When the (100) facet of lithium tantalate (Cmcm, #63) (9.9-Å-thick slab) is calculated with MACE-MPA-0+D3(BJ) (machine-learned potential), the surface energy is 0.4 J/m².

We ran DFT (PBEsol) on the (110) facet of Ti3NbN4 (P4/mmm, #123) (10.8-Å-thick slab) (remark: doubtful: it includes the strain energy of another functional's geometry) and found that its surface energy is 1.6 J/m².

When the (001) surface of HfTiO4 (P2/c) (5.1 Å film) is calculated with DFT (PBEsol) (remark: doubtful: it includes the strain energy of another functional's geometry), the surface energy is 1.3 J/m².

We ran rSCAN on the (110) surface of Cu4Zn (I4/m) (8.2 Å film) (remark: doubtful: it includes the strain energy of another functional's geometry) and found that its surface energy is 1.8 J/m².

We ran MACE-MPA-0 (machine-learned potential) on the (100) facet of magnesium oxide (P4_2/mnm, #136) (11.1-Å-thick slab) and found that its surface energy is 1.0 J/m². As measured, MgO (phase not stated) has a surface energy of 1.2 J/m² ((100) face, 77 K).

We ran SCAN on the (010) facet of GaAl2As3 (Imm2, #44) (18.3-Å-thick slab) (remark: doubtful: it includes the strain energy of another functional's geometry) and found that its surface energy is 0.9 J/m².

We ran PBE+D3(BJ) on the (100) surface of Ga2AlAs3 (Imm2) (6.0 Å film) (remark: doubtful: it includes the strain energy of another functional's geometry) and found that its surface energy is 0.9 J/m².

We ran PET-MAD-S 1.6 (machine-learned potential) on the (110) facet of AgSe (F-43m, #216) (8.3-Å-thick slab) and found that its surface energy is 0.3 J/m².

When the (110) facet of SrAg2 (Imma, #74) (6.0-Å-thick slab) is calculated with r2SCAN meta-GGA (remark: doubtful: it includes the strain energy of another functional's geometry), the surface energy is 0.8 J/m².

When the (11-20) facet of HgZnSSe (P3m1, #156) (10.1-Å-thick slab) is calculated with RPBE (remark: doubtful: it includes the strain energy of another functional's geometry), the surface energy is 0.1 J/m².

When the (11-20) facet of IrPd (R-3m, #166) (8.2-Å-thick slab) is calculated with PET-OMat-S (machine-learned potential), the surface energy is 2.1 J/m².

We ran PET-OMAD-S (machine-learned potential) on the (100) surface of Ti2W3 (C2/m) (19.3 Å film) and found that its surface energy is 3.3 J/m².

When the (001) surface of Ni3Ga4 (C2/m) (13.7 Å film) is calculated with DFT (PBE) (remark: doubtful: it includes the strain energy of another functional's geometry), the surface energy is 1.1 J/m².

We ran r2SCAN meta-GGA on the (100) facet of Sc5AlN6 (C2/m, #12) (19.9-Å-thick slab) and found that its surface energy is 1.2 J/m².

We ran optB88-vdW on the (10-11) facet of boron subphosphide (R-3m, #166) (9.5-Å-thick slab) (remark: doubtful: it includes the strain energy of another functional's geometry) and found that its surface energy is 3.4 J/m².

When the (10-10) facet of ZrSiC2 (P6_3mc, #186) (14.3-Å-thick slab) is calculated with DFT (PBE) (remark: doubtful: it includes the strain energy of another functional's geometry), the surface energy is 0.9 J/m².